According to ωB97M-V/C-PCM//B3LYP-D4, the oxidative attack of H2O2 on the Si–Si bond of Si(SiH3)2(OH)–SiH3 (a cluster representing silicon) in water (4 further explicit waters, etchant at 1 mol/L, multistep oxidation) (remark: this method missed its lab check) has a Gibbs free energy of the reactant complex relative to the separated reactants at 25 °C of 19.9 kJ/mol, a free energy of the adduct intermediate relative to the isolated reactants at 25 °C of 84.5 kJ/mol, a Gibbs free energy change from the separate reactants to transition state 2 (Si–O bond formation, Si–Si and O–O bond rupture, H transfer) at 25 °C of 96.7 kJ/mol and a free energy of the product complex with respect to the isolated reactants at 25 °C of -500.8 kJ/mol. At the r2SCAN molecular dynamics level, a recoiling O atom in InGaZnO4 (layered, Ga/Zn-ordered structure, axes b < a < c, bonded to 2 Ga and 2 Zn, 182-atom cell at 0 K, kicked along [0.39 -1 -0.17], 62° from pointing at a bonded neighbour, on a line that passes 0.5 Å from the O atom 4.2 Å ahead, one trajectory after a recoil of 14.3 eV) (remark: may be off, as a trajectory didn't conserve energy well) shows a time of maximum potential energy of 106.4 fs, a recoil atom displacement at peak potential energy of 3.84 Å, a d_min(Ga–Ga) reached in the cell of 2.98 Å, a shortest Ga-In interatomic distance in the supercell during the trajectory of 3.29 Å, a shortest Ga-O interatomic distance in the supercell during the trajectory of 1.68 Å and a shortest Ga-Zn interatomic distance in the supercell during the trajectory of 2.69 Å. At the PBE0-D3(BJ)/SMD//B3LYP-D4 level, Si nitride Si-N bond cleavage by H2F3⁻ (SiH(OH)2-NHSiH3 cluster, aqueous phase) (3 further explicit waters, etchant at 1 mol/L, associative path) (remark: this method missed its lab check; in ωB97M-V/SMD it lies below a neighboring minimum, so is no barrier from that side) shows a ΔG‡(TS2) with respect to the separated reactants for Si–N bond scission at 25 °C of -4.3 kJ/mol. At the HSE06 hybrid DFT level, Li_{Al}–Ca_{Al} in 2H-aluminum nitride (in its lowest form at each charge) (remark: the pair may not be bound; not checked against measurements) shows a lowest diagonal component of the elastic dipole tensor in its principal axes, for charge state -3 and a Fermi level at the valence band edge (positive if it swells the crystal) of -3.1 eV, an intermediate principal value of the elastic dipole tensor (positive = expansive) for charge state -3, Fermi level at the VBM of 36.3 eV and a largest principal value of the elastic dipole tensor in charge state -3 with the Fermi level at the VBM (positive for lattice expansion) of 36.4 eV.